Calculated properties

* monoclinic HfO2 (P21/c), Ir on Hf's site, charge -1, atom: O with 1 Ir at 2.02 Å and 2 Hf at 2.03 to 2.07 Å, 2.0 Å from the defect: HSE06 ΔSCF on r2SCAN geometries (remark: such values missed their lab check) oxygen 1s core-electron binding energy minus its value at the same site in the defect-free lattice 0.10 eV, ΔEB(O 1s) relative to the perfect-crystal O site average -0.16 eV